First-principles data

With GGA-PBEsol, we obtain for Ta3Au (Cmmm) an incompressibility of 211 GPa.